Computed values

r²SCAN gives NiPSe [Pbca] a V/N of 16 Å³/atom.